Simulation summary

## underdense amorphous InGaZnO4 of density 5.24 g/cm³, O atom (bonded to 2 Ga and 1 Zn; 3.85 Å from the defect) at interstitial H (charge +1; as a hydroxyl; nearest metals Ga at 2.4 Å, Ga at 2.5 Å, Zn at 2.9 Å, Zn at 3.1 Å and Ga at 3.2 Å)
LAK on r²SCAN geometries results
remark: such values missed their lab check; a learned potential made the glass
C_Q(¹⁷O): 4.50 MHz

## NiCp2 adsorbed on Ni/Si-terminated NiSi(111)
optB88-vdW//rev-vdW-DF2 results
remark: the same calculation in rev-vdW-DF2 missed its lab check on binding energies
ΔG_ads (harmonic approximation, 200 °C, 10 Pa): -0.43 eV
ΔG_ads (harmonic approximation, 300 °C, 10 Pa): -0.13 eV
ΔG_ads (harmonic approximation, 400 °C, 10 Pa): 0.17 eV

## NH2 adsorbed on Ru(0001) precovered with 2.5 acac per nm², 1.59 nm² cell, acac: acetylacetonate
rev-vdW-DF2 results
remark: this method missed its lab check on clean surfaces
formation energy w.r.t. NH3(g) + H2(g): -0.71 eV

## Si-O bond-breaking step in wet etching of a silylated oxide or low-k film by aqueous HF2⁻ (cluster model Si(CH3)3-OSi(OH)3), explicit solvation by 3 further H2O, 1 mol dm⁻³ etchant, by an associative mechanism
DLPNO-CCSD(T)/CBS//B3LYP-D4 plus ωB97M-V/SMD solvation results
remark: this method missed its lab check; in ωB97M-V/SMD it lies below a neighboring minimum, so is no barrier from that side
G(TS1) − ΣG(isolated reactants) at 25 °C (Si–F bond formation and 2 H transfers): 91.0 kJ mol⁻¹
free-energy change from the separated reactants to the second transition state (Si–O bond scission accompanied by hydrogen transfer) at 25 °C: 79.2 kJ mol⁻¹

## H2O2-induced oxidation in water of the Ge–S linkage in a GeH2(OH)–SGeH3 cluster representing GeS2, 3 additional explicit water molecules, 1 M etchant, stepwise oxidation
ωB97M-V/C-PCM//B3LYP-D4 results
remark: this method missed its lab check; no saddle was found, so a constrained structure stands in for it
ΔG(isolated reactants → TS3) at 25 °C with the Ge-O bond forming in TS3: -88.0 kJ mol⁻¹

## supported Ir3 cluster on CH3-modified SiO2(101) (α-cristobalite phase, Si-CH3 density 4.9 nm⁻²), lowest-energy structure found, unreacted with the surface
r²SCAN+rVV10 results
remark: this method missed its lab check; rests on an intact structure that is metastable against reacting with the surface
energy gain per atom on clustering of isolated adatoms (positive if clustering is favorable): 2.72 eV
dissociation energy for loss of one atom as an isolated adatom: 4.17 eV
excess energy per atom relative to the bulk metal: 4.22 eV
Eb/n relative to isolated gas-phase atoms (positive = bound): 3.35 eV

## HfO2 [Pca21], Al on Hf's site, charge 0, spin 1/2, about C1 symmetry, nucleus: Hf with 7 O at 2.04 to 2.27 Å, 3.69 Å from the atom with the most spin
DD-PBE0 on HSE06 geometries results
remark: a lower, rearranged state exists; the electron may be partly the host's own
site spin magnetisation (Voronoi-cell integration): -0.001 electrons

## α-PbO2-type TiO2 co-doped with 1 In on Ti sites and 1 Cl on O sites in 8 formula units, most stable arrangement identified, P1 cell fully relaxed at 0 GPa
HSE06 on r²SCAN+rVV10 geometries results
remark: not checked against measurements; the α-PbO2-type cell's phonons weren't tested
computed band gap: 4.1 eV

## carbon (C) [#227], C primary knock-on atom (PKA), 4-fold coordinated by C, 184 atoms in the cell, 0 K, knock-on direction ≈3° from [100] and 52° from an outward bond vector, C atom 3.5 Å ahead and 0.2 Å off that line, one run with recoil energy 32.6 eV
r²SCAN molecular dynamics results
ΔE_pot at 2.46 fs (relative to the pristine crystal): 5.99 eV
ΔE_pot at 3.47 fs (relative to the pristine crystal): 9.76 eV
ΔE_pot at 5.11 fs (relative to the pristine crystal): 14.42 eV
ΔE_pot at 7.64 fs (relative to the pristine crystal): 17.93 eV
ΔE_pot at 10.6 fs (relative to the pristine crystal): 22.40 eV
ΔE_pot at 16.59 fs (relative to the pristine crystal): 27.78 eV

## aqueous reaction Zr(OH)3-OSi(OH)3 + F⁻ (Zr–O cleavage, Zr silicate cluster model), 3 additional explicit H₂O, etchant at 1 mol L⁻¹, path starting with binding of the new group at the metal center
ωB97M-V/C-PCM//B3LYP-D4 results
remark: this method missed its lab check; the change with temperature is unreliable; the metal has fewer neighbors than in many solids, so may react far more easily than its film; the metal may hold too few waters; ωB97M-V's barriers on metals are below measured ones; forms with a further bridge, which can be much lower, were left out
log10 k (Eyring, per bond, k in s⁻¹, 80 °C, 1 M etchant): 3.8

## hydroxylated (0001) surface of wurtzite ZnO with 5.6 bridging OH groups per nm², band of the bend of OH bonded to three Zn (the higher in wavenumber of 2 such; one mode per cell) at the reacting site after the step O-H* + MoO2Cl2 → O-MoO2Cl* + HCl, 1.1 nm² per periodic cell
GGA-PBEsol results
remark: not checked against measurements; the slab has an unscreened polarization field; the product may have lower forms
infrared intensity per cell for polarization perpendicular to the surface: 0.1 km/mol

## aqueous cleavage of the Si-Br bond of Si(SiH3)3-Br (a cluster model of silicon after a halogen's etch) by HO2⁻ (keeping its O-O bond), 3 additional explicit water molecules, 1 M etchant, associative pathway, not the lowest path found
LC-ωPBE-D3(BJ)/SMD//B3LYP-D4 results
remark: this method missed its lab check; rough, as a constrained structure stands in for a saddle
maximum Gibbs energy rise from the reactants or any minimum to a later transition state at 25 °C: 35.4 kJ mol⁻¹

## Ca6Cu2Sn7 [#12], crystal structure from r²SCAN, cell edges b, c, a in order of increasing length
r²SCAN with spin–orbit coupling results
ρ×λ figure of merit (constant mean free path, from the isotropic average of the conductivity tensor): 31.4 ×10⁻¹⁶ Ω m²

## ZrNiH3 [Cmcm], r2SCAN structure, axes a < c < b
r²SCAN with spin–orbit coupling + Boltzmann transport with a constant mean free path results
remark: the same calculation in r2SCAN missed its lab check; a component's sign depends on the scattering that is assumed
ordinary Hall effect (OHE) coefficient in a weak a-axis magnetic field at 295 K (negative for electrons): -0.700 ×10⁻¹⁰ m³/C
295 K ordinary Hall coeff. (low field, B along b, − for electrons, + for holes): 1.33 ×10⁻¹⁰ m³/C
normal Hall coefficient at 295 K in a weak magnetic field parallel to c (negative for n-type conduction): 1.95 ×10⁻¹⁰ m³/C
direction-averaged ordinary low-field Hall coefficient RH at 295 K (negative for electrons): 0.859 ×10⁻¹⁰ m³/C

## In-Ga-Zn oxide (amorphous, 4:2:3 metal atomic ratio), In atom (bonded to 5 O; 2.25 Å from the defect) at an O vacancy holding one H (charge +1; as H on metal; the missing O was bonded to 3 In; nearest metals In at 2.0 Å, In at 2.2 Å, In at 2.2 Å, Ga at 3.0 Å and Zn at 3.1 Å)
LAK on r²SCAN geometries results
remark: such values missed their lab check, which had only other elements; a learned potential made the glass
¹¹⁵In nuclear quadrupole coupling constant (C_Q): 216 MHz

## the gas-phase dissociative ionization e⁻ + CHF2CF2CH2F → CH2FCF2⁺ + CHF2 + 2 e⁻, parent molecule: 1,1,2,2,3-pentafluoropropane
PBE0-D3(BJ)//ωB97X-D3(BJ) results
thermochemical threshold at 0 K: 12.03 eV